Calculated properties

At the r²SCAN+rVV10 shifted to the HSE06 gap level, C2H8N2S2Zn2 (space group Pbca) shows a refractive index at long wavelengths of 1.92, an electronic permittivity of 3.69, a refractive index at 589 nm of 1.97, a birefringence at long wavelengths of 0.063, a birefringence at 589 nm of 0.072 and a Abbe number of 28.

At the r²SCAN+rVV10 shifted to the HSE06 gap level, ZnIn4P4S (space group R3m) shows a refractive index at long wavelengths of 2.88, an electronic permittivity of 8.31, a refractive index at 589 nm of 3.21, a birefringence at long wavelengths of 0.009, a birefringence at 589 nm of 0.067 and an onset of direct absorption at 1 per μm of 1.51 eV.

According to r²SCAN+U shifted to the HSE06 gap, monoclinic CaMn4O6 (space group No. 4) has a refractive index at long wavelengths of 2.24, an electronic permittivity of 5.03, a refractive index at 589 nm of 2.59, a birefringence at long wavelengths of 0.475, a birefringence at 589 nm of 1.002 and an onset of direct absorption at 1 per μm of 2.21 eV.

According to r²SCAN+rVV10 shifted to the HSE06 gap, triclinic C12H10N2S2Sn (space group No. 2) has a refractive index at long wavelengths of 1.97, an electronic permittivity of 3.89, a refractive index at 589 nm of 2.09, a birefringence at long wavelengths of 0.238, a birefringence at 589 nm of 0.370 and a Abbe number of 7.2.